Q: What does SCAN0 give for MgSeTe2Zn2 (P3m1) (ε_[0001] = +3.6%, uniaxial)?
A: The calculated smallest direct gap is 2.188 eV.